{"compound": "amorphous Si3N4 with 4.3 NH2 and 4.3 NH per nm²", "system": "reaction [CH3O3S]* + HfCl4 → Cl* + [CH3O3S]HfCl3 at a full inhibitor layer of methanesulfonic acid (bound by MeSO3H + NH2* → CH3SO3* + NH3; 3.4 per nm²), 1.16 nm² cell, gas at 10 Pa", "method": "transition-state theory on optB88-vdW//r2SCAN+rVV10", "remark": "not checked against measurements; from a constrained structure, not a true saddle; its edge-sharing tetrahedra may be unusually reactive; one patch of a glass that a learned potential made; the slab has a lower form; with estimated vibrations", "activation energy for reaction out of the adsorbed state from the Arrhenius equation at 250 °C [eV]": 2.00, "log10 of the rate constant from the adsorbed state in s⁻¹ at 250 °C": -6.1, "base-10 logarithm of the reverse rate coefficient in s⁻¹ at 250 °C": 1.4, "log10 of the reaction probability per impingement at T = 250 °C": -10.4}
{"compound": "a-Al2O3 (7.2 OH/nm²)", "system": "reaction OH* + iPrOH → OiPr* + H2O (iPrOH = isopropanol), 1.11 nm² supercell, gas pressure 10 Pa", "method": "transition-state theory on rev-vdW-DF2//r2SCAN+rVV10", "remark": "this method missed its lab check on sticking probabilities; one patch of a glass that a learned potential made; the slab has a lower form", "activation energy for reaction out of the adsorbed state from the Arrhenius equation at 250 °C [eV]": 0.86, "log10 of the rate constant from the adsorbed state in s⁻¹ at 250 °C": 3.9, "base-10 logarithm of the reverse rate coefficient in s⁻¹ at 250 °C": 7.9, "log10 of the reaction probability per impingement at T = 250 °C": -3.8}
{"compound": "clean Cu(111) surface", "system": "reaction Ru(EtCp)2 → C14H17Ru* + H* (by C-H scission; Ru(EtCp)2 = bis(ethylcyclopentadienyl)ruthenium) at a full inhibitor layer of 1,3-dimethylimidazol-2-ylidene (bound by IMe → C5H7N2* + ½ H2; 3.4 per nm²), less one molecule per cell,, 1.48 nm² supercell, gas pressure 10 Pa", "method": "transition-state theory on r2SCAN+rVV10", "remark": "not checked against measurements; an unconfirmed saddle; with estimated vibrations", "activation energy for reaction out of the adsorbed state from the Arrhenius equation at 250 °C [eV]": 1.48, "log10(A / s⁻¹) for the reaction from the adsorbed state at 250 °C": 13.9, "log10 of the rate constant from the adsorbed state in s⁻¹ at 250 °C": -0.3, "base-10 logarithm of the reverse rate coefficient in s⁻¹ at 250 °C": 5.4, "log10 of the reaction probability per impingement at T = 250 °C": -11.2}
{"compound": "clean W(110) surface", "system": "reaction W(CO)6 → W(CO)5* + CO*, 1.13 nm² supercell, gas pressure 10 Pa", "method": "transition-state theory on rev-vdW-DF2//r2SCAN+rVV10", "remark": "this method missed its lab check on sticking probabilities; a lower path may exist; other bonds change too; the adsorbed molecule has a nearly broken bond", "activation energy for reaction out of the adsorbed state from the Arrhenius equation at 250 °C [eV]": 0.15, "log10 of the rate constant from the adsorbed state in s⁻¹ at 250 °C": 10.6}
{"compound": "methylated a-SiO2 (SiOCH model) with 2.8 Si-CH3 and 1.4 OH per nm²", "system": "reaction C3H9Si* + H2 → C3H10Si + H* at a full inhibitor layer of hexamethyldisilazane (bound by SiMe3(NHSiMe3) + H* → SiC3H9* + SiC3H11N; 0.7 per nm²), 1.45 nm² supercell, gas pressure 10 Pa", "method": "transition-state theory on ωB97M-V//r2SCAN+rVV10", "remark": "r2SCAN+rVV10 missed its lab check on layers' densities and losses; one patch of a glass that a learned potential made; the slab may have a lower form", "activation energy for reaction out of the adsorbed state from the Arrhenius equation at 250 °C [eV]": 2.73, "log10 of the rate constant from the adsorbed state in s⁻¹ at 250 °C": -15.8, "base-10 logarithm of the reverse rate coefficient in s⁻¹ at 250 °C": -4.3, "Arrhenius activation energy for product desorption into the gas phase at 250 °C [eV]": 0.39, "lg(k_des/s⁻¹) for gaseous product desorption, T = 250 °C": 11.9, "log10 of the reaction probability per impingement at T = 250 °C": -28.6}
{"compound": "bare Ru(0001)", "system": "reaction HfCp(NMe2)3 → C11H22HfN3* + H* (by C-H scission; HfCp(NMe2)3 = (cyclopentadienyl)tris(dimethylamido)hafnium) at a full inhibitor layer of butanoic acid (bound by nPrCOOH → C4H7O2* + ½ H2; 6.3 per nm²), less one molecule per cell,, 1.57 nm² cell, gas at 10 Pa", "method": "transition-state theory on r2SCAN+rVV10", "remark": "not checked against measurements; from a constrained structure, not a true saddle; with estimated vibrations", "activation energy for reaction out of the adsorbed state from the Arrhenius equation at 250 °C [eV]": 4.81, "log10(A / s⁻¹) for the reaction from the adsorbed state at 250 °C": 8.4, "log10 of the rate constant from the adsorbed state in s⁻¹ at 250 °C": -38.0, "log10 of the reaction probability per impingement at T = 250 °C": -51.8}
{"compound": "a-HfO2 (6.7 OH/nm²)", "system": "reaction O-H* + Hf(MeCp)2Me(OMe) → O-Hf(MeCp)2(OMe)* + CH4 (Hf(MeCp)2Me(OMe) = methoxo(methyl)bis(methylcyclopentadienyl)hafnium) at a full inhibitor layer of (dimethylamino)trimethylsilane (bound by SiMe3(NMe2) + H* → SiC3H9* + C2H7N; 2.5 per nm²), less one molecule per cell,, 1.19 nm² supercell, gas pressure 10 Pa", "method": "transition-state theory on ωB97M-V//r2SCAN+rVV10", "remark": "not checked against measurements; a spectator ligand has slipped on or left its metal; an unconfirmed saddle; one patch of a glass that a learned potential made; with estimated vibrations", "activation energy for reaction out of the adsorbed state from the Arrhenius equation at 250 °C [eV]": 1.67, "log10 of the rate constant from the adsorbed state in s⁻¹ at 250 °C": -5.6, "base-10 logarithm of the reverse rate coefficient in s⁻¹ at 250 °C": -4.2, "log10 of the reaction probability per impingement at T = 250 °C": -12.4}
{"compound": "clean TiN(100) surface", "system": "reaction MoOCl4 → MoOCl3* + Cl* at a full inhibitor layer of pyridine (bound by pyridine → C5H4N* + ½ H2; 4.5 per nm²), 1.78 nm² supercell, gas pressure 10 Pa", "method": "transition-state theory on r2SCAN+rVV10", "remark": "not checked against measurements; each molecule is taken to wait as the bound ion; its electronic state is in doubt; the adsorbed precursor is ionized, so this holds only at about one per cell; with estimated vibrations", "activation energy for reaction out of the adsorbed state from the Arrhenius equation at 400 °C [eV]": 0.86, "log10(A / s⁻¹) for the reaction from the adsorbed state at 400 °C": 10.9, "log10 of the rate constant from the adsorbed state in s⁻¹ at 400 °C": 4.4, "log10 of the forward rate per site in s⁻¹ at 400 °C, ignoring the reverse reaction": 3.9}